crystal  space group  system  theory  calculated energy band gap [eV]
RhNbSe2Te2  Pm  sheet, 1 layer  HSE06+D3(BJ)  0.52
BiF3(0001) slab  #165  film thickness 7.2 Å  HLE16  5.90
MnAu6Ag2(001) slab  #12  film thickness 16.4 Å  HSE06 hybrid DFT  0.00
KZn4P3(11-20) slab  #166  film thickness 6.0 Å  HSE06 hybrid DFT  1.34
NaSrBi(10-10) slab  #189  film thickness 14.4 Å  sX-LDA  0.38
Rb6Tl3As2P  C2  -  PBEsol+D3  0.28
K2SrCd2O4(010) slab  #12  film thickness 7.4 Å  r2SCAN+D3(BJ)-ATM  1.95
Ca2Ga2O5  #46  -  GGA-PBEsol  2.32